Calculated properties

crystal; symmetry; system; theory; result
TiAu4; I4/m; (101) surface, 16.9 Å film; r2SCAN; "average nearest-neighbor distance ⟨d_NN⟩ 2.761 Å; height difference between the highest and lowest nuclei in the film 16.30 Å; shortest interatomic distance 2.650 Å"
defect chalcopyrite cobalt thiogallate; -; -; PBEsol; largest on-site spin moment 2.103 μ_B
Ca2Rh6B; Fm-3m; neutral B-site vacancy, 36-atom host supercell, chemical potentials taken from the elemental phases; PET-OMAD-S (machine-learned potential); ΔE_f 2.73 eV
AuSnInSe3; Cmcm; -; r2SCAN+D3(BJ)-ATM; calculated bandgap 0.49 eV